Computed values

Within PBEsol, CoNi5 (C2/m, #12) (+2% biaxial strain in the (001) plane) is found to have a maximum distance from Ni to its first-shell neighbors of 2.505 Å and an ε_⊥ (normal to the (001) plane) of -1.147 %.

Within PBEsol, Mn4FeNi3 (Pmmm, #47) (+2% uniaxial strain along [010]) is found to have a maximum distance from Ni to its first-shell neighbors of 2.859 Å and a mean strain normal to the load axis of -0.597 %.

Fe3PtNi4 (Pmmm, #47) (+1% uniaxial strain along [100]) was studied in PBEsol, where its maximum distance from Ni to its first-shell neighbors equals 2.580 Å and its mean strain normal to the load axis equals -0.286 %.

Within PBEsol, Fe4PtNi (Cmmm) (-0.8% biaxial strain in the (001) plane) is found to have a maximum distance from Ni to its first-shell neighbors of 2.598 Å and an ε_⊥ (normal to the (001) plane) of 1.288 %.

Mn2Co3Pt4Ni3 (P2/m, #10) (+3% biaxial strain in the (001) plane) was studied in PBEsol, where its maximum distance from Ni to its first-shell neighbors equals 2.793 Å and its ε_⊥ (normal to the (001) plane) equals -4.132 %.

Within r²SCAN, LaNiSn2 (Cmcm) (+0.8% biaxial strain in the (001) plane) is found to have a maximum distance from Ni to its first-shell neighbors of 2.603 Å and an ε_⊥ (normal to the (001) plane) of -0.600 %.

NiAgCu6 (Pmm2) was studied in r²SCAN, where its maximum distance from Ni to its first-shell neighbors equals 2.616 Å.

Within HSE06, Li2InNiF8 (Cmmm, #65) is found to have a maximum distance from Ni to its first-shell neighbors of 1.936 Å.

FeCo2Pt4Ni (P2/m, #10) (+0.5% biaxial strain in the (100) plane) was studied in PBEsol, where its maximum distance from Ni to its first-shell neighbors equals 2.684 Å and its ε_⊥ (normal to the (100) plane) equals -0.475 %.

Within r²SCAN, Ru3Ni (Pmm2, #25) (-0.75% biaxial strain in the (001) plane) is found to have a maximum distance from Ni to its first-shell neighbors of 2.674 Å and an ε_⊥ (normal to the (001) plane) of 0.617 %.

Within r²SCAN, Ni6Cu5Al (Immm, #71) (+2% uniaxial strain along [010]) is found to have a maximum distance from Ni to its first-shell neighbors of 2.513 Å and a mean strain normal to the load axis of -0.856 %.

CoNiV4Se8 (P-1, #2) was studied in r²SCAN, where its maximum distance from Ni to its first-shell neighbors equals 2.510 Å.

Within r²SCAN, Co5Ni3 (Cmmm, #65) (+2.25% uniaxial strain along [100]) is found to have a maximum distance from Ni to its first-shell neighbors of 2.512 Å and a mean strain normal to the load axis of -0.930 %.

Within r²SCAN, Sc2Ni2Zn (Immm) (at 2 GPa) is found to have a maximum distance from Ni to its first-shell neighbors of 2.790 Å and a relative volume change of -1.694 %.

NiCu5 (Cmmm, #65) (at 2.5 GPa) was studied in r²SCAN, where its maximum distance from Ni to its first-shell neighbors equals 2.506 Å and its relative volume change equals -1.382 %.

Zn2Ni12CuAg (Cmmm, #65) (-1.5% biaxial strain in the (001) plane) was studied in PBEsol, where its maximum distance from Ni to its first-shell neighbors equals 2.602 Å and its ε_⊥ (normal to the (001) plane) equals 1.424 %.

Within r²SCAN, PdNi3B2 (Fmm2) (-1% uniaxial strain along [100]) is found to have a maximum distance from Ni to its first-shell neighbors of 2.216 Å and a mean strain normal to the load axis of 0.296 %.

RhCo3Ni2 (Amm2, #38) (+2.4% biaxial strain in the (001) plane) was studied in PBEsol, where its maximum distance from Ni to its first-shell neighbors equals 2.651 Å and its ε_⊥ (normal to the (001) plane) equals -1.896 %.

Within r²SCAN, Ni7AgIn4 (Imm2, #44) is found to have a maximum distance from Ni to its first-shell neighbors of 3.027 Å.

NbFeIrNi (Pmmm, #47) (-1.5% biaxial strain in the (001) plane) was studied in PBEsol, where its maximum distance from Ni to its first-shell neighbors equals 2.652 Å and its ε_⊥ (normal to the (001) plane) equals 1.423 %.

Within HSE06, BaYb2NiO5 (Immm, #71) (-0.75% uniaxial strain along [001]) is found to have a maximum distance from Ni to its first-shell neighbors of 1.869 Å and a mean strain normal to the load axis of 0.202 %.

MnNi5Cu6 (Immm, #71) (at 3 GPa) was studied in r²SCAN, where its maximum distance from Ni to its first-shell neighbors equals 2.539 Å and its relative volume change equals -1.610 %.

Within PBEsol, PtNi7 (Cmmm, #65) (+1.6% biaxial strain in the (001) plane) is found to have a maximum distance from Ni to its first-shell neighbors of 2.624 Å and an ε_⊥ (normal to the (001) plane) of -1.995 %.

Within r²SCAN, Zr2IrNiGe4 (Pm, #6) (+1.5% uniaxial strain along [001]) is found to have a maximum distance from Ni to its first-shell neighbors of 2.463 Å and a mean strain normal to the load axis of -0.606 %.